First-principles data

CrNb2Se4 (space group C2/m)
functional: r²SCAN
density of electronic states at εF: 0.30 per eV per atom

ordered YTa0.5Nb0.5Ge (space group P-4m2)
functional: r²SCAN
density of electronic states at εF: 0.30 per eV per atom

CuAu5In2 (space group Pbam)
functional: r²SCAN
density of electronic states at εF: 0.28 per eV per atom

Mg2ZrRh4Sn (space group P4/mmm)
functional: r²SCAN
density of electronic states at εF: 0.26 per eV per atom

CuMnNbS4 (space group Imma)
functional: r²SCAN
density of electronic states at εF: 0.36 per eV per atom

Pr2Mn3Cu9P7 (space group P-6)
functional: r²SCAN
density of electronic states at εF: 0.090 per eV per atom

Sc4C2AsS (space group P-6m2)
functional: r²SCAN
density of electronic states at εF: 0.12 per eV per atom

Y5Ag4Zn (space group P4/mmm)
functional: r²SCAN
density of electronic states at εF: 0.60 per eV per atom

Te2Se (space group P6_3/mmc)
functional: r²SCAN+rVV10
density of electronic states at εF: 0.088 per eV per atom

Pd5Ga (space group C2/m)
functional: r²SCAN
density of electronic states at εF: 0.63 per eV per atom

Sc3CoGa (space group Fmmm)
functional: r²SCAN
density of electronic states at εF: 0.74 per eV per atom

SrCaGa (space group Pnma)
functional: r²SCAN
density of electronic states at εF: 0.63 per eV per atom

SrNi2Zn2 (space group I4/mmm)
functional: r²SCAN
density of electronic states at εF: 0.47 per eV per atom

Ag3SiTe4 (space group I-42m)
functional: r²SCAN+rVV10
density of electronic states at εF: 0.74 per eV per atom

Ca2Co6P5 (space group I4/mmm)
functional: r²SCAN
density of electronic states at εF: 0.44 per eV per atom

Sc4Pt5Zn (space group P4/mmm)
functional: r²SCAN
density of electronic states at εF: 0.47 per eV per atom

LaRhGe2 (space group Immm)
functional: r²SCAN
density of electronic states at εF: 0.36 per eV per atom

Y5Co2In2 (space group P-1)
functional: r²SCAN
density of electronic states at εF: 0.51 per eV per atom

Co3RuGa4 (space group Pmmm)
functional: r²SCAN
density of electronic states at εF: 0.25 per eV per atom

Zr2Al (space group Cmcm)
functional: r²SCAN
density of electronic states at εF: 0.82 per eV per atom

CaBeOsO5 (space group C2/c)
functional: r²SCAN
density of electronic states at εF: 0.22 per eV per atom

YPtGe (space group Imm2)
functional: r²SCAN
density of electronic states at εF: 0.30 per eV per atom

Sc3Hf2Zr (space group P2_1/m)
functional: r²SCAN
density of electronic states at εF: 1.34 per eV per atom

La4BiTeSe2 (space group P2/m)
functional: r²SCAN+rVV10
density of electronic states at εF: 0.47 per eV per atom

LaAu4In3 (space group R-3m)
functional: r²SCAN
density of electronic states at εF: 0.41 per eV per atom

Ag2Zn9Ga (space group P4/mmm)
functional: r²SCAN
density of electronic states at εF: 0.29 per eV per atom

Ta2FeNi9 (space group P4/mmm)
functional: r²SCAN
density of electronic states at εF: 0.71 per eV per atom

ScNi2P2 (space group I4/mmm)
functional: r²SCAN
density of electronic states at εF: 0.27 per eV per atom

C18H8N5S2 (space group P2_1/m)
functional: r²SCAN+rVV10
density of electronic states at εF: 0.12 per eV per atom

MgHfRh2 (space group Fm-3m)
functional: r²SCAN
density of electronic states at εF: 0.20 per eV per atom

Hf2ZrNiRh2Al3 (space group Amm2)
functional: r²SCAN
density of electronic states at εF: 0.49 per eV per atom

Ta2NbAu (space group Cmmm)
functional: r²SCAN
density of electronic states at εF: 0.70 per eV per atom